{"formula": "CrMo3C2", "sg": "Fmm2", "xc": "r2SCAN", "mean bond length at the Mo site for 4-fold coordination [Å]": 2.279}
{"formula": "Cu4MoO10S", "sg": "Cm", "xc": "r2SCAN", "mean bond length at the Mo site for 4-fold coordination [Å]": 1.773, "mean bond length at the S site for 4-fold coordination [Å]": 1.486}
{"formula": "Cu2MoO5", "sg": "C2/m", "xc": "r2SCAN", "mean bond length at the Mo site for 4-fold coordination [Å]": 1.776}